Simulation summary

Task: estimate the r2SCAN+rVV10 result for wurtzite GaN with 8.33% Mg and 4.17% Nb on the cation sublattice (stress-free, one quasi-random Ga42Mg4Nb2N48 cell, uniform polarization reversal through the layered hexagonal structure) (remark: this method missed its lab check; real films switch at far lower fields).
Answer: forward intrinsic coercive field (maximum-slope estimate from the switching path) 33.6 MV/cm and homogeneous-switching coercive field from the path's steepest slope, backward 34.7 MV/cm

Task: estimate the hybrid DFT (HSE06) result for H interstitial in amorphous In-Ga-Zn-O (In:Ga:Zn = 5:1:3) (168-atom sample no. 5) (remark: a learned potential made the glass; the activation energy is too high, to judge by measurements).
Answer: long-range diffusion barrier relative to the most stable site, q = +1 1.67 eV

Task: estimate the DD-PBE0 on HSE06 geometries result for a pair made of an Al-on-Si substitution and Cu in an interstitial position (Al_Si–Cu_i) in α-quartz O2Si in P3_221 (charge -1, spin 1/2, about C2 symmetry, nucleus: O with 2 Si at 1.62 Å, 4.59 Å from the atom with the most spin, mean of 2 alike) (remark: this charge is never the stable one).
Answer: a_iso(¹⁷O) -4.27 MHz, b(¹⁷O) in A∥ = a + 2b -1.14 MHz, ¹⁷O nuclear quadrupole coupling e²Qq/h -5.09 MHz and Voronoi spin population of the atom 0.006 electrons

Task: estimate the hybrid DFT (HSE06) result for one N atom replacing one O atom in a-InGaZnO4 (at an O site originally bonded to Ga at 1.92 Å, Zn at 2.00 Å, Ga at 2.11 Å, In at 2.25 Å) (remark: a learned potential made the glass; not checked against measurements, and a related check on crystals missed; a single hole may be bound too weakly; one site in one model).
Answer: transition level ε(1+/0) measured down from the CBM 0.87 eV, transition level ε(0/1-) measured down from the CBM 1.16 eV, transition level ε(1+/0) measured from the VBM 1.55 eV and transition level ε(0/1-) measured from the VBM 1.26 eV

Q: What does HSE06 on r2SCAN+rVV10 geometries give for the 180° domain wall on (100) in polar orthorhombic (Pca21) ZrO2 (with the tetragonal pattern reversed and the polar layers shifted by half a cell) (remark: not checked against measurements)?
A: The computed energy band gap (of a single domain, on the supercell's k-mesh) is 5.5 eV, the computed energy band gap (with the walls, on the supercell's k-mesh) is 5.5 eV, the VBM shift relative to a single domain is 0.02 eV and the conduction band edge relative to a single domain's is -0.02 eV.

Q: What does ωB97M-V//ωB97X-D3(BJ) give for gaseous CoH(CH3O)(CO)2(NO) (remark: spin-contaminated; a species has a lower, rearranged form)?
A: The ΔEST (triplet minus singlet) is 25.6 kJ/mol.

Q: What does r2SCAN+rVV10 give for wurtzite AlN with Ca on 12.5% of the cation sites and compensating vacancies on 4.17% of the N sites (stress-free, one quasi-random Al42Ca6N46 cell, single domain) (remark: this method missed its lab check)?
A: The piezoelectric tensor component d33 is 8.7 pm/V, the piezoelectric tensor component d31 is -3.7 pm/V, the piezoelectric tensor component d15 is -4.2 pm/V and the effective thin-film piezoelectric constant d33,f, clamped in plane, along c is 6.02 pm/V.

Task: estimate the RPBE + defect scattering theory result for H in an interstitial position (H_i) in Rh in Fm-3m.
Answer: residual resistivity increase per at.% of defects, dilute limit 0.159 μΩ cm per at.%

Q: What does scalar-relativistic r2SCAN give for an isolated pair of neutral Se and Os atoms (lowest electronic state found, spin-unrestricted)?
A: The total spin squared ⟨S²⟩ at an interatomic distance of 0.35 Å is 2.01, the total spin squared ⟨S²⟩ at an interatomic distance of 0.4 Å is 2.01, the total spin squared ⟨S²⟩ at an interatomic distance of 0.45 Å is 2.04, the total spin squared ⟨S²⟩ at an interatomic distance of 0.5 Å is 2.03, the total spin squared ⟨S²⟩ at an interatomic distance of 0.6 Å is 2.01 and the total spin squared ⟨S²⟩ at an interatomic distance of 0.7 Å is 2.01.

Task: estimate the ωB97M-V//ωB97X-D3(BJ) result for the gas-phase dissociation CHFBr⁻ → CHF + Br⁻ (remark: not checked against measurements).
Answer: energy of dissociation at 0 K 0.81 eV

Task: estimate the r2SCAN+rVV10 result for the reaction SiCl2(g) + CH3* → CH2(SiHCl2)* (insertion in a surface bond) at a surface C atom on otherwise H-covered 4H-SiC(000-1) (a neighbouring C bears H, 0.98 nm² cell) (remark: not checked against measurements).
Answer: adsorption energy prior to reaction, negative for binding -0.36 eV and product energy referenced to the separated reactants -1.64 eV

Task: estimate the hybrid DFT (HSE06) result for an Y-on-Ge substitution (Y_Ge) in rutile GeO2 in P4_2/mnm (in its lowest form at each charge) (remark: not checked against measurements).
Answer: change in charged-state formation energy at EF = VBM, q = -1, hydrostatic ΔV/V = -1.5% 388 meV, change in charged-state formation energy at EF = VBM, q = -1, hydrostatic ΔV/V = +1.5% -371 meV, E_form(ε_biax = -2%) − E_form(ε_biax = 0), (001) plane, q = -1, EF = EV 604 meV, E_form(ε_biax = +2%) − E_form(ε_biax = 0), (001) plane, q = -1, EF = EV -455 meV, formation energy relative to the unstrained crystal at -1% strain under [100] uniaxial stress, charge -1, Fermi energy at the valence band edge 78 meV and formation energy relative to the unstrained crystal at +1% strain under [100] uniaxial stress, charge -1, Fermi energy at the valence band edge -69 meV